DFT results

Task: estimate the DFT (PBEsol) result for AgPd₄ in R-3m, no. 166 (+1% uniaxial strain along [11-20]) (remark: doubtful: the average over energy may be far from the value at the Fermi level itself, and can even change the other way).
Answer: density of states within about 0.2 eV of the Fermi level 1.646 states/eV per atom

Q: What does OFR2 give for TlAgPdZr in F-43m, no. 216?
A: The density of states within about 0.2 eV of the Fermi level is 0.382 states/eV per atom and the mean Fermi velocity is 5.255 10⁵ m/s.

Q: What does SCAN give for NiPtBa₂S₆ in Fm-3m, no. 225?
A: The density of states within about 0.2 eV of the Fermi level is 0.986 states/eV per atom.

Q: What does r2SCAN+SOC give for AlHf₃ in Pm-3n, no. 223?
A: The density of states within about 0.2 eV of the Fermi level is 0.902 states/eV per atom.

Task: estimate the PBEsol+SOC result for body-centered cubic Nb (-3% uniaxial strain along [001]).
Answer: density of states within about 0.2 eV of the Fermi level 1.534 states/eV per atom, mean Fermi velocity 5.442 10⁵ m/s, energy relative to the unstrained cell 7.842 meV/atom and uniaxial stress, positive in tension -4.408 GPa

Q: What does r2SCAN meta-GGA give for Mo₂La₂C₃ in C2/m, no. 12 (+3% biaxial strain in the (100) plane) (remark: doubtful: the average over energy may be far from the value at the Fermi level itself, and can even change the other way)?
A: The density of states within about 0.2 eV of the Fermi level is 0.414 states/eV per atom.

Task: estimate the WC result for Hf₄O in Pm-3m, no. 221.
Answer: density of states within about 0.2 eV of the Fermi level 0.725 states/eV per atom

Q: What does HSE06 hybrid DFT give for Sn₄PtIrCaSr in Amm2, no. 38 (-0.5% biaxial strain in the (001) plane)?
A: The density of states within about 0.2 eV of the Fermi level is 0.299 states/eV per atom, the energy relative to the unstrained cell is 0.693 meV/atom and the mean in-plane stress, positive in tension is -0.998 GPa.